Calculated properties

According to r2SCAN meta-GGA, crystalline TiWN2 on top of HfSiO4 (remark: a learned potential made the glass) has a Φm of the separated electrode of 3.149 eV and a rigid work of separation of 1.362 J/m2.